Computed values

a 5-layer stack of GaS in AbbA BccB CaaC AbbA BccB stacking, sites lettered from the bottom, anions in capitals by optB86b-vdW (remark: not checked against measurements; this method probably binds layers somewhat too strongly) -> per-interface interlayer cohesive energy 19.28 meV/Å²
5-layer stack of InSe in AbbA BccB CaaC BccB AbbA stacking, sites lettered from the bottom, anions in capitals by optB86b-vdW (remark: not checked against measurements; sensitive to the choice of valence shells) -> per-interface interlayer cohesive energy 18.84 meV/Å²
SnSSe/HfSe₂ heterobilayer (SnSSe on top, ordered Se-Sn-S from the bottom) under interlayer sliding from AbC AcB to AbC BaC stacking, sites lettered from the bottom, anions in capitals, strained to a common lattice by LDA (remark: not checked against measurements; the LDA lacks long-range dispersion) -> E_bind in the AbC AcB configuration 12.89 meV/Å²
PtSe₂ monolayer supported on a polar α-In₂Se₃-like Ga₂S₃ monolayer, 1×1 on 1×1 cells, the polar layer strained to fit, the polar layer's dipole towards PtSe2, which lies on its fourfold side by rev-vdW-DF2 (remark: not checked against measurements; sensitive to the choice of valence shells) -> binding energy per area between adjacent layers 17.44 meV/Å², d_int (distance between the layers' facing atomic planes) 2.950 Å
bilayer of GaSe-type GaInS2 (S-In-Ga-S from the bottom) on SnSe2 sliding from AbC AccA to AbC BaaB stacking, sites lettered from the bottom, anions in capitals, strained to a common lattice by rev-vdW-DF2 (remark: not checked against measurements; sensitive to the choice of valence shells) -> interlayer binding energy (in AbC AccA stacking) 16.50 meV/Å², ΔEs per unit cell, starting from AbC AccA stacking 17.26 meV per unit cell, ΔE/A for sliding out of AbC AccA stacking 1.392 meV/Å², sliding barrier out of AbC BaaB stacking 12.27 meV per unit cell, peak shear stress between the layers when sliding away from AbC AccA stacking 290 MPa
a parallel bilayer of CdI2-type ZnBr2 on PtSe2 sliding from AbC AbC to AbC BcA stacking, sites lettered from the bottom, anions in capitals, strained to a common lattice by optB86b-vdW (remark: not checked against measurements; sensitive to the choice of valence shells) -> interlayer binding energy (in AbC BcA stacking) 18.68 meV/Å², ΔE_slide out of AbC BcA stacking 15.07 meV per unit cell, sliding barrier per area (out of AbC BcA stacking) 1.258 meV/Å², sliding activation energy out of AbC AbC stacking 14.09 meV per unit cell, peak interlayer shear stress (out of AbC BcA stacking) 286 MPa
a 4-layer stack of MoS2 in AbA CaC AbA BcB stacking, sites lettered from the bottom, anions in capitals by rev-vdW-DF2 (remark: not checked against measurements; this method probably binds layers somewhat too strongly) -> per-interface interlayer cohesive energy 22.65 meV/Å²
antiparallel MgBr₂ (top)/HfSe₂ (bottom) bilayer during a lateral shift from AbC AcB to AbC BaC stacking, sites lettered from the bottom, anions in capitals, strained to a common lattice by optB86b-vdW (remark: not checked against measurements; sensitive to the choice of valence shells) -> E_bind in the AbC AcB configuration 18.30 meV/Å², Eb for sliding out of AbC AcB stacking 15.95 meV per unit cell, sliding barrier normalized by interface area, out of AbC AcB stacking 1.301 meV/Å², Eb for sliding out of AbC BaC stacking 8.13 meV per unit cell, peak shear stress τ_max, sliding from the AbC AcB stacking 277 MPa